PBE predicts that RuCo3Si4 in R3, No. 146 ((0001) in-plane biaxial strain of +1%) has a net magnetic moment μ of 0.12 μB/atom.